First-principles data

MoF5(ads) on Mo(110) by detailed balance with unit sticking on RPBE//rev-vdW-DF2 (remark: the same calculation in rev-vdW-DF2 missed its lab check on binding energies; some starts fell apart, so it may be short-lived) → log₁₀ of the desorption rate coefficient in s⁻¹ at 200 °C -8.6, log₁₀ of the desorption rate coefficient in s⁻¹ at 300 °C -3.9, log₁₀ of the desorption rate coefficient in s⁻¹ at 400 °C -0.6
CH3NH2 adsorbed on Al-terminated Al3Ti(110) by detailed balance with unit sticking on optB88-vdW//rev-vdW-DF2 (remark: the same calculation in rev-vdW-DF2 missed its lab check on binding energies) → log₁₀ of the desorption rate coefficient in s⁻¹ at 200 °C 6.1, log₁₀ of the desorption rate coefficient in s⁻¹ at 300 °C 7.8, log₁₀ of the desorption rate coefficient in s⁻¹ at 400 °C 9.0
Al(C2H5)F2 adspecies on the Al termination of RuAl(100) by detailed balance with unit sticking on optB88-vdW//rev-vdW-DF2 (remark: the same calculation in rev-vdW-DF2 missed its lab check on binding energies) → log₁₀ of the desorption rate coefficient in s⁻¹ at 200 °C -8.5, log₁₀ of the desorption rate coefficient in s⁻¹ at 300 °C -3.8, log₁₀ of the desorption rate coefficient in s⁻¹ at 400 °C -0.6
Al(N(CH3)2)2Cp adsorbed on Al/Rh-terminated RhAl(110) by detailed balance with unit sticking on r2SCAN+rVV10//rev-vdW-DF2 (remark: the same calculation in rev-vdW-DF2 missed its lab check on binding energies; some starts fell apart, so it may be short-lived) → log₁₀ of the desorption rate coefficient in s⁻¹ at 200 °C -13.1, log₁₀ of the desorption rate coefficient in s⁻¹ at 300 °C -7.0, log₁₀ of the desorption rate coefficient in s⁻¹ at 400 °C -2.7
cyclo[CH(SiH3)CHCHCHCH] on Si-terminated IrSi(011) (axes b < a < c) by detailed balance with unit sticking on optB88-vdW//rev-vdW-DF2 (remark: the same calculation in rev-vdW-DF2 missed its lab check on binding energies; some starts fell apart, so it may be short-lived) → log₁₀ of the desorption rate coefficient in s⁻¹ at 200 °C 2.7, log₁₀ of the desorption rate coefficient in s⁻¹ at 300 °C 5.5, log₁₀ of the desorption rate coefficient in s⁻¹ at 400 °C 7.4
Mo(N(CH3)2)4 adsorbed on Si-terminated tetragonal MoSi2(112) by detailed balance with unit sticking on r2SCAN+rVV10//rev-vdW-DF2 (remark: the same calculation in rev-vdW-DF2 missed its lab check on binding energies; some starts fell apart, so it may be short-lived) → log₁₀ of the desorption rate coefficient in s⁻¹ at 200 °C 0.5, log₁₀ of the desorption rate coefficient in s⁻¹ at 300 °C 3.8, log₁₀ of the desorption rate coefficient in s⁻¹ at 400 °C 6.1
NHNH adsorbed on Ru(10-11) by detailed balance with unit sticking on r2SCAN+rVV10//rev-vdW-DF2 (remark: the same calculation in rev-vdW-DF2 missed its lab check on binding energies) → log₁₀ of the desorption rate coefficient in s⁻¹ at 200 °C -20.6, log₁₀ of the desorption rate coefficient in s⁻¹ at 300 °C -13.9, log₁₀ of the desorption rate coefficient in s⁻¹ at 400 °C -9.3
CH3NC(CH3)NCH2 on the mixed cobalt/silicon-terminated CoSi (100) surface by detailed balance with unit sticking on r2SCAN+rVV10//rev-vdW-DF2 (remark: the same calculation in rev-vdW-DF2 missed its lab check on binding energies; the slab's lower magnetic state isn't used) → log₁₀ of the desorption rate coefficient in s⁻¹ at 200 °C -16.1, log₁₀ of the desorption rate coefficient in s⁻¹ at 300 °C -9.9, log₁₀ of the desorption rate coefficient in s⁻¹ at 400 °C -5.6
SiCl2F2 adsorbed on Si-terminated TiSi2(111) (Strukturbericht C54) by detailed balance with unit sticking on rev-vdW-DF2 (remark: this method missed its lab check on binding energies) → log₁₀ of the desorption rate coefficient in s⁻¹ at 200 °C 13.3, log₁₀ of the desorption rate coefficient in s⁻¹ at 300 °C 13.7, log₁₀ of the desorption rate coefficient in s⁻¹ at 400 °C 13.9
HCl adsorbed on Ir(111) by detailed balance with unit sticking on r2SCAN+rVV10//rev-vdW-DF2 (remark: the same calculation in rev-vdW-DF2 missed its lab check on binding energies) → log₁₀ of the desorption rate coefficient in s⁻¹ at 200 °C 10.0, log₁₀ of the desorption rate coefficient in s⁻¹ at 300 °C 10.6, log₁₀ of the desorption rate coefficient in s⁻¹ at 400 °C 11.0
Al(CH3)3 on the mixed aluminum/cobalt-terminated CoAl (110) surface by detailed balance with unit sticking on r2SCAN+rVV10//rev-vdW-DF2 (remark: the same calculation in rev-vdW-DF2 missed its lab check on binding energies; some starts fell apart, so it may be short-lived; the slab's lower magnetic state isn't used) → log₁₀ of the desorption rate coefficient in s⁻¹ at 200 °C 1.2, log₁₀ of the desorption rate coefficient in s⁻¹ at 300 °C 4.2, log₁₀ of the desorption rate coefficient in s⁻¹ at 400 °C 6.3
SiO adsorbed on Si-terminated MnP-type RhSi(011) (axes b < a < c) by detailed balance with unit sticking on RPBE//rev-vdW-DF2 (remark: the same calculation in rev-vdW-DF2 missed its lab check on binding energies) → log₁₀ of the desorption rate coefficient in s⁻¹ at 200 °C -8.3, log₁₀ of the desorption rate coefficient in s⁻¹ at 300 °C -4.0, log₁₀ of the desorption rate coefficient in s⁻¹ at 400 °C -1.0
MoO2Cl2 adspecies on the Si termination of Mo3Si(110) by detailed balance with unit sticking on optB88-vdW//rev-vdW-DF2 (remark: the same calculation in rev-vdW-DF2 missed its lab check on binding energies) → log₁₀ of the desorption rate coefficient in s⁻¹ at 200 °C -12.2, log₁₀ of the desorption rate coefficient in s⁻¹ at 300 °C -6.9, log₁₀ of the desorption rate coefficient in s⁻¹ at 400 °C -3.2
TaF4 adsorbed on Al-terminated Al3Ta(110) by detailed balance with unit sticking on r2SCAN+rVV10//rev-vdW-DF2 (remark: the same calculation in rev-vdW-DF2 missed its lab check on binding energies) → log₁₀ of the desorption rate coefficient in s⁻¹ at 200 °C -16.5, log₁₀ of the desorption rate coefficient in s⁻¹ at 300 °C -10.5, log₁₀ of the desorption rate coefficient in s⁻¹ at 400 °C -6.4
HI adsorbate on a Ni/Si-terminated NiSi(010) slab (bulk axes b < a < c) by detailed balance with unit sticking on rev-vdW-DF2 (remark: this method missed its lab check on binding energies) → log₁₀ of the desorption rate coefficient in s⁻¹ at 200 °C 10.6, log₁₀ of the desorption rate coefficient in s⁻¹ at 300 °C 11.3, log₁₀ of the desorption rate coefficient in s⁻¹ at 400 °C 11.7
N2 on the mixed aluminum/scandium-terminated Al3Sc (111) surface by detailed balance with unit sticking on optB88-vdW//rev-vdW-DF2 (remark: the same calculation in rev-vdW-DF2 missed its lab check on binding energies) → log₁₀ of the desorption rate coefficient in s⁻¹ at 200 °C 6.1, log₁₀ of the desorption rate coefficient in s⁻¹ at 300 °C 8.0, log₁₀ of the desorption rate coefficient in s⁻¹ at 400 °C 9.3